Crystal  Symmetry  System  Method  Result
Ca2ZnN2  I4/mmm  -  r2SCAN  energy above the convex hull 0.0 meV atom⁻¹; cohesion energy 3.91 eV atom⁻¹; mass density 3.61 g cm⁻³
(101̄0) hexagonal SrRu₂O₆ surface  P6₃/mcm, No. 193  a half-occupied layer of SrO₂ termination above Ru  r2SCAN  occupied surface-state energy relative to the VBM 0.37 eV; directionally averaged tensile surface stress -0.7 N/m
CdSnF6  R-3  F vacancy  r²SCAN with HSE06 band edges  zero-phonon line for hole capture in charge state -1 4.70 eV; relaxation energy for hole capture in charge state -1 1.58 eV; mean phonon energy of the q → q + 1 hole-capture transition with q = -1 39 meV; crossing-point barrier for nonradiative multiphonon hole capture by the center in charge state -1 1.53 eV; emission peak energy for radiative hole capture in charge state -1 3.11 eV; 300 K emission peak width (FWHM) for capture of a VBM hole by the -1 charge state 0.73 eV
monoclinic IGZO  P2/m, No. 10  (Al(Zn) + Li(Zn)) complex, alloy with ordered site occupancy  HSE06  binding energy Eb for (Al(Zn)–Li(Zn))⁺¹ from Al(Zn)⁺¹ + Li(Zn)⁰ (energy cost of separating the pair) 0.09 eV; binding energy Eb for (Al(Zn)–Li(Zn))⁰ from Al(Zn)⁺¹ + Li(Zn)⁻¹ (energy cost of separating the pair) 0.47 eV